Calculated properties

Compound & Space group & Case & Method & Result \\
\hline
cubic Rb₂BiIO₆ & Fm3̄m, cubic & in the unit cell of K₂BiIO₆ & evGW0@r2SCAN & calculated smallest direct gap 3.754 eV \\
trigonal InGaAlAs₃ & P3m1, trigonal & under uniaxial strain of -3% in the [0001] direction & PET-MAD-S 1.6+D3(BJ) (machine-learned potential) & volume 23.9 Å³ per atom \\
half-Heusler MgNiSb & F-43m & - & r²SCAN & resistivity at 300 K 8.6 μΩ cm \\
trigonal MgScTi & P3m1, trigonal & - & PET-MAD-S 1.6 (machine-learned potential) & elastic constant C44 20.29 GPa; Poisson's ratio (Hill average) 0.335; longitudinal speed of sound in a polycrystal 5.171 km/s; transverse speed of sound in a polycrystal 2.578 km/s; elastic Debye temperature 309.9 K \\